As4 Cd1 Ga2 Pb1 (I-42m) / DFT (PBEsol) / mean atomic volume: 25.9 Å^3/atom
InAl3P2As2 (P-4m2), +1% uniaxial strain along [110] / PET-OMAD-S (machine-learned potential) / mean atomic volume: 22.9 Å^3/atom
In2ZnGeN4 (Pm) / DFT (PBEsol) / mean atomic volume: 13.5 Å^3/atom
Mg2CdZnTe4 (R3m) / PET-OMAD-S (machine-learned potential) / mean atomic volume: 25.3 Å^3/atom